First-principles data

compound, symmetry, system, method, remark, total magnetic moment per atom [μB per atom]
Al2Co3Ti (010) surface, "Cmmm, #65", thickness t = 12.2 Å, r2SCAN, -, 0.2
BiCl6CoRb (11-20) surface, "P312, #149", thickness t = 13.4 Å, HSE06, -, 0.3
FeNiO6Ti2, "R3, #146", -, N12-SX, -, 0.6
Co4IrTi, "F-43m, #216", -, TM, doubtful, 1.0
Br3FrMn (10-10) surface, "P6_3/mmc, #194", thickness t = 19.8 Å, PBEsol, not the ground state, 1.0
BiCl6CuTl (100) surface, "C2, #5", thickness t = 13.8 Å, LDA, -, 0.0
LiUN2, I41/amd, "(001) surface, 8.3 Å film", PBEsol+D3(BJ), -, 0.2
FeNb2O6 (ferrous niobate), "C2/m, #12", "(001) surface, thickness t = 17.9 Å", HSE06, -, 0.4